Simulation summary

Q: What does rev-vdW-DF2 give for Al substituting for Sn (site 2 of 3) in SnGe in P-1 (1 in 12)?
A: The DOS near EF (about ±0.4 eV) is 0.190 states/eV per atom.

Task: estimate the HISS result for a neutral Zr vacancy (site 1 of 2) in Zr3MoRu2Si3 in Cm (27-atom cell).
Answer: DOS near EF (about ±0.4 eV) 0.275 states/eV per atom

Task: estimate the HSE06 hybrid DFT result for a neutral C interstitial (C_{i}) in cubic In2Y6CO in Fm-3m, No. 225 (30-atom supercell).
Answer: DOS near EF (about ±0.4 eV) 0.350 states/eV per atom

Q: What does OFR2 give for TaNb in R-3m?
A: The DOS near EF (about ±0.4 eV) is 0.932 states/eV per atom and the mixing energy relative to Nb and Ta in the Fd-3m structure is -26.34 meV atom⁻¹.

Task: estimate the TASK result for Sr2InAs2 in Cc.
Answer: DOS near EF (about ±0.4 eV) 0.198 states/eV per atom

Task: estimate the DFT (PBEsol) result for triclinic Cd3ZnZr8O2 in P1, No. 1.
Answer: DOS near EF (about ±0.4 eV) 0.805 states/eV per atom and enthalpy of mixing ΔH_mix from the C2/m end members Zr4Zn2O and Zr4Cd2O 12.83 meV atom⁻¹

Task: estimate the r2SCAN+SOC result for orthorhombic InBa5Si2 in Fmmm, No. 69.
Answer: DOS near EF (about ±0.4 eV) 0.812 states/eV per atom

Q: What does OFR2 give for orthorhombic Cu2Pd6Fe in Fmmm, No. 69?
A: The DOS near EF (about ±0.4 eV) is 0.755 states/eV per atom, the electron spin polarization in an energy window around EF is -24.20 % and the max. atomic spin moment ms is 3.315 μB.

Task: estimate the HSE06 hybrid DFT result for a Pb-on-Sn substitution (Pb_{Sn}) in tetragonal SnYLa2 in P4/mmm, No. 123 (x_Pb = 25%).
Answer: DOS near EF (about ±0.4 eV) 0.988 states/eV per atom

Q: What does DFT (PBEsol) give for a neutral Sc monovacancy (V_{Sc}) in cubic InAgScY in F-43m, No. 216 (32-atom supercell)?
A: The DOS near EF (about ±0.4 eV) is 0.848 states/eV per atom.

Q: What does r2SCAN-L give for a neutral He interstitial in CuIn in I4/m (24-atom cell)?
A: The DOS near EF (about ±0.4 eV) is 0.347 states/eV per atom.

Task: estimate the WC result for a neutral Ta-on-Nb antisite in TaNbCo3Al3 in P4mm (32-atom cell).
Answer: DOS near EF (about ±0.4 eV) 0.896 states/eV per atom, electron spin polarization in an energy window around EF 1.02 %, total magnetization of the cell 4.55 μB and max. atomic spin moment ms 0.442 μB

Task: estimate the OFR2 result for Hf2Zr2Ti3N7 in R3m.
Answer: DOS near EF (about ±0.4 eV) 0.370 states/eV per atom

Q: What does optB88-vdW give for famatinite (Cu3SbS4)?
A: The DOS near EF (about ±0.4 eV) is 0.296 states/eV per atom.

Q: What does DFT-LDA give for a Ge-on-Sc substitution (Ge_{Sc}) in rock-salt ScS in Fm-3m, No. 225 (1 out of 16)?
A: The DOS near EF (about ±0.4 eV) is 0.509 states/eV per atom.

Q: What does rev-vdW-DF2 give for monoclinic W2Nb2S5Se3 in Cm, No. 8?
A: The DOS near EF (about ±0.4 eV) is 0.389 states/eV per atom.

Q: What does r2SCAN meta-GGA give for a Fe-on-Rh substitution (Fe_{Rh}) (next to 8 Rh and 4 Ru) in tetragonal Rh5Ru4 in I4/mmm, No. 139 (1 out of 15)?
A: The DOS near EF (about ±0.4 eV) is 0.995 states/eV per atom, the electron spin polarization in an energy window around EF is -2.14 %, the total magnetization of the cell is 1.988 μB and the max. atomic spin moment ms is 3.202 μB.

Task: estimate the r2SCAN meta-GGA result for orthorhombic MoNb3Ta2 in Amm2, No. 38.
Answer: DOS near EF (about ±0.4 eV) 1.139 states/eV per atom and enthalpy of mixing ΔH_mix from the Cmmm end members Nb5Mo and Ta5Mo 3.129 meV atom⁻¹

Q: What does DFT (PBEsol) give for tetragonal SnAlMg4 in P4/mmm, No. 123?
A: The DOS near EF (about ±0.4 eV) is 0.352 states/eV per atom.

Task: estimate the SCAN+rVV10 result for rhombohedral WNb2TaS8 in R3m, No. 160.
Answer: DOS near EF (about ±0.4 eV) 0.506 states/eV per atom

Q: What does r2SCAN meta-GGA give for a Mn-on-Cu substitution (Mn_{Cu}) (site 1 of 3) in rhombohedral Sn6Cu5Co in R-3, No. 148 (1 out of 20)?
A: The DOS near EF (about ±0.4 eV) is 0.429 states/eV per atom and the max. atomic spin moment ms is 3.567 μB.

Task: estimate the DFT (PBEsol) result for trigonal Cu5Ag4 in P3m1, No. 156.
Answer: DOS near EF (about ±0.4 eV) 0.287 states/eV per atom

Task: estimate the HSE06 hybrid DFT result for Mo substituting for Bi in Cu3BiS4 in Pmn21 (1 in 4).
Answer: DOS near EF (about ±0.4 eV) 0.373 states/eV per atom

Task: estimate the DFT-LDA result for Sr2Cu2GeSi in P4mm.
Answer: DOS near EF (about ±0.4 eV) 0.508 states/eV per atom

Task: estimate the mBEEF result for a neutral Mn monovacancy (V_{Mn}) in tetragonal Al2Mn2LaC in P4/mmm, No. 123 (24-atom supercell) (remark: doubtful: the cells may be in different spin or electronic states, so their differences needn't come from the stated change).
Answer: DOS near EF (about ±0.4 eV) 0.471 states/eV per atom, electron spin polarization in an energy window around EF -18.56 %, total magnetization of the cell 9.529 μB and max. atomic spin moment ms 2.606 μB

Task: estimate the r2SCAN+D3(BJ)+SOC result for a neutral Ca monovacancy (V_{Ca}) in tetragonal PdPt3Ca2Ge4 in P-4m2, No. 115 (30-atom supercell).
Answer: DOS near EF (about ±0.4 eV) 0.459 states/eV per atom

Task: estimate the HSE06+D3(BJ) result for monoclinic PdF5 in C2/c, No. 15.
Answer: DOS near EF (about ±0.4 eV) 0.413 states/eV per atom

Q: What does WC give for orthorhombic In3Au4Sb in Pmm2, No. 25?
A: The DOS near EF (about ±0.4 eV) is 0.346 states/eV per atom.

Task: estimate the DFT-LDA result for rhombohedral LaMg8Ca3 in R3m, No. 160.
Answer: DOS near EF (about ±0.4 eV) 0.708 states/eV per atom

Task: estimate the r2SCAN meta-GGA result for a Sb-on-P substitution (Sb_{P}) in tetragonal In2Ni8P in P4/mmm, No. 123 (1 out of 4).
Answer: DOS near EF (about ±0.4 eV) 0.819 states/eV per atom

Q: What does DFT-LDA give for a P-on-N substitution (P_{N}) (site 2 of 6) in trigonal V2Nb5CN6 in P3m1, No. 156 (x_P = 16.7%)?
A: The DOS near EF (about ±0.4 eV) is 0.343 states/eV per atom.

Task: estimate the r2SCAN meta-GGA result for a Bi-on-As substitution (Bi_{As}) in monoclinic Cu3AsSSe3 in Cm, No. 8 (1 out of 4).
Answer: DOS near EF (about ±0.4 eV) 0.402 states/eV per atom